Simulation summary

## VMo2Si6 (I4/mmm), no spin
r2SCAN meta-GGA results
volume per atom: 13.1 Å^3/atom

## KCaCl₃ (R3c)
r²SCAN+rVV10 results
volume per atom: 28.9 Å^3/atom

## Rb₂BeCo₂Se₄ (P4₂/nnm)
r2SCAN meta-GGA results
calculated band gap: 1.01 eV

## Co₅Pd (R32)
r2SCAN meta-GGA results
D_calc: 9.64 g/cm3
E_coh: 4.55 eV atom⁻¹
total density of states (TDOS) at EF: 0.628 per eV per atom

## SrHgTe₂ (R-3m)
r²SCAN+rVV10 results
D_calc: 6.90 g/cm3
energy relative to competing phases: 199 meV atom⁻¹
E_coh: 2.82 eV atom⁻¹

## MgMnSe₂ (I-42d)
r²SCAN+rVV10 results
volume per atom: 25.3 Å^3/atom

## Pt2MnGa (I4/mmm)
r2SCAN meta-GGA results
D_calc: 14.60 g/cm3
E_coh: 5.06 eV atom⁻¹
total density of states (TDOS) at EF: 0.28 per eV per atom

## ThRh₄B₄ (P4₂/nmc)
r2SCAN meta-GGA results
enthalpy of formation: -0.63 eV atom⁻¹

## HfRhBi (F-43m)
r²SCAN+D4 results
D_calc: 12.64 g/cm3
energy relative to competing phases: -114 meV atom⁻¹

## Rb₃GdCl₆ (P2₁/c)
r²SCAN+rVV10 results
remark: the magnetic order is undecided
magnetization M: 0.70 μ_B/atom

## Pb2HgCrO6 (Cmc21)
r2SCAN meta-GGA results
magnetization M: 0.00 μ_B/atom

## Lu₃AgN (Pm-3m)
r2SCAN meta-GGA results
elastic shear modulus: 59 GPa
Young's modulus (Y): 149 GPa

## Mg₃ScBN₄ (Cmcm)
HSE06 hybrid DFT results
calculated smallest valence-to-conduction band separation at the same k-point: 1.35 eV

## Y₂MnTe₄ (Fd-3m)
DFT (PBE) results
enthalpy of formation: -1.04 eV atom⁻¹

## Sr₂MnTcO₆ (I4/mmm)
r²SCAN+U results
magnetization M: 0.20 μ_B/atom

## ilmenite-type ZnGeO₃ (R-3)
HSE06 hybrid DFT results
calculated band gap: 4.42 eV

## Bi₂Ge₇Te₁₀ (R3m)
HSE06 hybrid DFT results
calculated band gap: 0.10 eV

## KLa₂Pt₃As₃ (P3m1)
r2SCAN meta-GGA results
volume per atom: 23.9 Å^3/atom

## TiCrGe (P-62m), NM calculation
r2SCAN meta-GGA results
volume per atom: 14.1 Å^3/atom

## SrMgSe₂ (R-3m)
r²SCANh results
calculated band gap: 3.35 eV

## YbCo6Ge6 (P6/mmm)
r2SCAN meta-GGA results
D_calc: 9.32 g/cm3
energy relative to competing phases: 65 meV atom⁻¹
E_coh: 4.31 eV atom⁻¹
total density of states (TDOS) at EF: 0.63 per eV per atom

## Cs₄BiSbCl₁₂ (R-3m)
r²SCAN+rVV10 results
magnetization M: 0.00 μ_B/atom

## Pd₃Br₂Cl₄ (C2/m)
r²SCAN+rVV10 results
volume per atom: 24.1 Å^3/atom

## Mg2ZrCd (R-3)
r²SCAN+rVV10 results
magnetization M: 0.06 μ_B/atom